[r²SCAN+rVV10] low-cristobalite SiO₂(101) (single-silanol coverage: 4.9 nm⁻²), gain peak (mostly the bend of CH bonded to two C and Hf) in the infrared difference spectrum (after less before, reacting groups only, field normal to the surface, 20 cm-1 line width) of the step O-H* + HfCp2Me2 → O-Hf(C5H5)2Me* + CH4, 1.6 nm² cell (remark: not checked against measurements; the product may have lower forms): IR intensity increase ΔI per cell, as one line of the same peak height = 3.2 km/mol